DFT results

compound	symmetry	case	method	remark	result
VW8	I4/mmm	(100) surface, 14.1 Å film	r2SCAN+rVV10	-	density of states within about 0.2 eV of the Fermi level 0.667 states/eV per atom
tungsten chromium boride (WCrB2)	I41md, #109	(100) facet, 4.5 Å thick	PBEsol	-	density of states within about 0.2 eV of the Fermi level 0.709 states/eV per atom; spin polarisation near the Fermi level -3.39 %; largest spin moment on one atom 0.986 μB
Au3Ag2Zn2 intermetallic	C2/m, #12	(001) facet, 6.3 Å thick	r2SCAN+D3(BJ)-ATM+SOC	doubtful	density of states within about 0.2 eV of the Fermi level 0.376 states/eV per atom
ZrCoGe	P4/nmm	(001) surface, 12.8 Å film	vdW-DF2	-	density of states within about 0.2 eV of the Fermi level 0.899 states/eV per atom